DFT results

LDA run on NiCoFeV (No. 47) finished: mean density of states in a window of roughly ±0.2 eV centred on EF = 0.822 states/eV per atom, Fermi-surface average of vF = 2.513 10⁵ m/s, spin polarization around the Fermi energy = -19.28 %, Hill shear modulus = 140.2 GPa, isotropic Young's modulus in the Voigt–Reuss–Hill (VRH) scheme = 354.6 GPa, largest on-site spin moment = 1.347 μ_B
SevenNet-0 (machine-learned potential) run on strontium metaniobate (SrNb₂O₆) (No. 162) finished: lowest optical phonon frequency at Γ (imaginary shown as negative) = -71.81 1/cm
r²SCAN run on Sr₃C (No. 67), under 1.5 GPa pressure finished: cell length a = 6.668 angstrom, lattice parameter b = 21.10 angstrom, c-axis lattice parameter = 3.814 angstrom, density ρ = 3.402 g/cm^3, mean distance to the closest neighbouring atom = 2.895 angstrom, shortest Sr–neighbor distance in the first coordination shell = 2.597 angstrom
r2SCAN+SOC run on Hf3TiS8 (R-3m) finished: effective mass of electrons = 0.55 m_e